First-principles data

An In atom (neighbours O at 2.02, 2.04, 2.10, 2.17 and 2.39 Å; nearest metal Zn at 2.95 Å; 4.6 Å from the defect) at interstitial H (charge 0; as H on metal; nearest metals In at 1.8 Å, Ga at 3.0 Å, Ga at 3.6 Å, Zn at 3.6 Å and Zn at 4.3 Å) in amorphous InGaZnO4 with a low mass density of 4.75 g cm⁻³ was studied in HSE06 on r²SCAN geometries (remark: a learned potential made the glass; the structure isn't a minimum in HSE06; this method's Ga and In couplings were 30 to 70% too small in two measured radicals; the isotropic part lacks core polarization; this form is never the stable one in HSE06), where its A_iso(¹¹⁵In) equals -76.1 MHz, its ¹¹⁵In HFCC (smallest-magnitude principal component) equals -64.8 MHz, its A_mid(¹¹⁵In) (hyperfine principal value of intermediate magnitude) equals -81.1 MHz and its strongest principal hyperfine coupling to the indium-115 nucleus equals -82.4 MHz.